Simulation summary

With r2SCAN+rVV10, we obtain for Ni2VTe2Se (#11) a Ni 3d contribution to N(E_F) in states per eV per Ni atom of 0.50, a V 3d contribution to N(E_F) in states per eV per V atom of 0.44, a Te 5s contribution to N(E_F) in states per eV per Te atom of 0.007, a Te 5p contribution to N(E_F) in states per eV per Te atom of 0.36 and a Se 4p contribution to N(E_F) in states per eV per Se atom of 0.13.